| crystal | symmetry | system | functional | remark | result |
|---|---|---|---|---|---|
| tetragonal Ni12P5 | - | (110) face, outermost layer Ni, subsurface P | DFT (r2SCAN) | - | work function 4.75 eV |
| Ti8C2N3 | C2/m | (001) face, outermost layer N, subsurface 4 Ti | DFT (r2SCAN) | - | work function 4.80 eV |
| m-Nb12O29 | - | (001) face, outermost layer 2 O, subsurface O, 2 O and 3 Nb | DFT (r2SCAN) | - | tensile surface stress averaged over directions 2.7 N/m |
| Ca10V3O12(PO4)3F2 | P-6 | (0001) surface, ending in half a plane of Ca over 3 O, from the bulk band edges | DFT (r2SCAN) | - | ionization potential 6.27 eV |
| CoPt | Pmma | (001) surface, ending in Co over Pt | DFT (r2SCAN) | - | outer atoms move out from slab middle (Co) -0.20 Å |
| Y10RhAl3 | P63/mmc | (0001) face, outermost layer half a layer of Y, subsurface 3 Y | DFT (r2SCAN) | - | outer atoms move out from slab middle (Y) -0.21 Å |
| Hg2SnS2Br2 | P21/c | (10-2) face, outermost layer S, subsurface Hg, S and Sn, from the bulk band edges | r2SCAN+rVV10 | - | electron affinity 3.46 eV |
| ordered Mg0.25Hg0.75Te | Pmn21 | (100) face, outermost layer MgHgTe2, subsurface Hg2Te2, from the bulk band edges | r2SCAN+rVV10 | - | electron affinity 4.74 eV |
| Pr2Ni2Sn | Immm | (011) face, outermost layer half a layer of Sn, subsurface PrNi | DFT (r2SCAN) | - | tensile surface stress averaged over directions 1.1 N/m |
| maricite-type AgMgVO4 | - | (110) face, outermost layer O, subsurface O, from the bulk band edges | DFT (r2SCAN) | - | electron affinity 4.41 eV |
| BaGeSi3O9 | P-6c2 | interstitial O | hybrid DFT (HSE06) | further charges may be stable | transition level above valence band (0/-2) 2.70 eV; transition level below conduction band (0/-2) 3.30 eV |
| BaNi2Ge2 | I4/mmm | (101) face, outermost layer half a layer of Ba, subsurface Ni | DFT (r2SCAN) | - | surface energy 0.98 J/m² |
| Pu2C3-type dilanthanum tricarbide | - | (211) face, outermost layer La, subsurface La and C | DFT (r2SCAN) | - | work function 2.32 eV |
| beta-Si3N4 | P63/m | C on Si's site next to Ge on Si's site | DFT (r2SCAN) | the host may rearrange around C_Si–Ge_Si(-4); some electrons of C_Si–Ge_Si(-4) may be the host's own; C_Si–Ge_Si(-4) may not be converged | binding energy (positive if they attract) (C_Si(-2) + Ge_Si(-2) → C_Si–Ge_Si(-4)) -0.44 eV |
| Nb3Te2S2 | P63/m | chemically disordered alloy | r2SCAN+rVV10 | - | mean nearest neighbour distances (Nb–Te) 2.83 Å; mean nearest neighbour distances (Nb–S) 2.59 Å |
| HfS2 (hafnium(IV) sulfide) | P63/mmc | tantalum substituting for hafnium | r2SCAN+rVV10 with HSE06 band edges | further charges may be stable | zero phonon line (hole capture at charge 0) 1.21 eV; relaxation energy (hole capture at charge 0) 0.30 eV; mean phonon energy (hole capture at charge 0) 33 meV; lower bound on the Huang Rhys factor (hole capture at charge 0) 9.3; classical barrier to nonradiative capture (hole capture at charge 0) 0.68 eV; emission peak if radiative (hole capture at charge 0) 0.91 eV |
| hexagonal perovskite Ba5Ta4O15 | - | carbon substituting for oxygen, reduced coordinates (0.5, 0, 0), position 3e | hybrid DFT (HSE06) | further charges may be stable | transition level above valence band (+4/+2) 2.11 eV; transition level below conduction band (+4/+2) 2.42 eV; transition level above valence band (+2/0) 2.27 eV; transition level below conduction band (+2/0) 2.26 eV; transition level above valence band (0/-2) 2.62 eV; transition level below conduction band (0/-2) 1.90 eV |
| 6H-perovskite Ba3InRu2O9 | - | (10-10) face, outermost layer half a layer of Ba2In2, subsurface O, from the bulk band edges | DFT (r2SCAN) | - | electron affinity 3.42 eV |
| NaCu(SO4)F | C2/c | (110) face, outermost layer O, subsurface Na, from the bulk band edges | DFT (r2SCAN) | - | ionization potential 7.12 eV |
| SrCaO2 | I41/amd | interstitial O, in the growth that favours it most | r2SCAN with HSE06 band edges | - | formation energy with Fermi level in mid gap 1.68 eV |
| corundum-type indium sesquioxide | R-3c | indium vacancy | hybrid DFT (HSE06) | further charges may be stable | transition level above valence band (+3/+2) 0.74 eV; transition level below conduction band (+3/+2) 1.99 eV; transition level above valence band (+2/+1) 1.30 eV; transition level below conduction band (+2/+1) 1.44 eV; transition level above valence band (+1/-1) 1.73 eV; transition level below conduction band (+1/-1) 1.01 eV |
| YAgZrS4 | Imma | (011) face, outermost layer half a layer of Y, subsurface Ag | DFT (r2SCAN) | - | surface energy 0.67 J/m² |
| Cu2Cd0.5Co0.5SnS4 | I-42m | chemically disordered alloy | DFT (r2SCAN) | - | mixing energy 4.5 meV/atom; interaction parameter 0.144 eV per shared site; net spin moment 0.00 μB/atom; density 4.71 g/cm³; volume above Vegard's law -0.1 % |
| CuPdSbS3 | P212121 | palladium-on-copper antisite defect | r2SCAN with HSE06 band edges | - | transition level above valence band (0/-1) 0.78 eV; transition level below conduction band (0/-1) 0.57 eV |